α-gallium(III) nitride, Sr-for-Ga substitution (SrGa), charge -1, defect conc. 1E20 cm-3, w/o free-carrier scattering | r²SCAN + T-matrix and Boltzmann transport (remark: this method missed its lab check on dopants that give free carriers; the defect's scattering is probably a little low) | κ$_{L}$ (⊥ c, 300 K): 99.7 W/m·K | c-axis lattice thermal conductivity κ$_{L}$ at 300 K: 97.4 W/m·K
reaction Ru(Me-amd)2(CO)2* → Ru(Me-amd)(CO)2* + Me-amd* on Ru(0001) precovered with 10.1 H per nm², 1.59 nm² cell, Me-amd: N,N'-dimethylacetamidinate | rev-vdW-DF2 (remark: this method missed its lab check on clean surfaces' barriers; the search may have missed a lower arrangement of the layer; DFT didn't follow the whole path) | forward activation barrier from the adsorbed reactant: 0.27 eV | saddle-point energy with respect to the gaseous reactant: -2.72 eV
freestanding HfO$_{2}$ membrane with ($\bar{1}$01) faces and 6 cation layers, derived from the monoclinic P21/c polymorph, pristine surface | one-shot HSE06 on r²SCAN+rVV10 orbitals and geometries (remark: not checked against measurements; the k-mesh can miss a band edge) | ionization energy averaged over both surfaces: 7.55 eV | electron affinity averaged over both surfaces: 1.51 eV | calculated E$_{gap}$ (counting any surface states): 6.04 eV
hydrogenated amorphous silicon, with 10% H (modelled as H12Si108), reaction Si-Si + H2 → Si-H + H-Si of one molecule with one Si-Si bond, at one 2.44 Å bond picked as typical, with the attacked Si bonded to 4 Si, and the leaving Si to 4 Si at angles of 99°, 107° and 132° to the bond | r²SCAN on r²SCAN+rVV10 geometries (remark: barely checked against measurements; a learned potential made the glass; other bonds change too; probably about 0.2 eV too low, to judge by coupled cluster on molecules; the highest of 4 saddles) | E$_{act}$ with respect to the molecule's most favorable state next to the bond: 2.15 eV
bare Cu(100), ordered monolayer of the amine C4H11N (R-NH2 → RNH2*, R = butyl), 4.51 molecules per nm², 2 per cell | rev-vdW-DF2 (remark: this kind of calculation missed its lab check; such tilts were far too large; not every molecule is bonded to the surface) | average tail tilt angle from the surface normal: 35 degrees
decomposition of adsorbed CNH to adsorbed NH and adsorbed atomic carbon on Al/Sc-terminated Al$_{3}$Sc(111) | harmonic transition-state theory on r²SCAN+rVV10//rev-vdW-DF2 (remark: the same calculation in rev-vdW-DF2 missed its lab check on barriers) | decadic logarithm of the forward rate coefficient in s⁻¹ at 200 °C: 9.7 | decadic logarithm of the forward rate coefficient in s⁻¹ at 300 °C: 10.3 | decadic logarithm of the forward rate coefficient in s⁻¹ at 400 °C: 10.7
the reaction CHCHC(CHC)CHCH* + O* → CHCHC(CHC)CHC* + OH* on Co(0001) | rev-vdW-DF2 | TS C···H distance (bond cleavage): 1.39 Å | H-O bond length in the transition state (forming bond): 1.28 Å | ν‡ (magnitude of the imaginary frequency, fixed slab): 1471 1/cm | net Bader charge of the adsorbate at the transition state: -2.25 e | ZPE difference between transition state and initial state: -0.14 eV
third intermediate in the aqueous cleavage of the Si-N bond of Si(NHSiH3)2(OH)-NHSiH3 (a cluster model of silicon nitride) by H3PO4 with H3O⁺, 3 further explicit waters, etchant at 1 mol/L, its parts already together, associative path; at this point: adduct | ωB97M-V/SMD//B3LYP-D4 | Si-N WBO (bond to leaving group): 0.46 | intrinsic atomic orbital partial charge on the central silicon atom: 1.78 e | charge of the departing N atom in the intrinsic atomic orbital basis: -0.93 e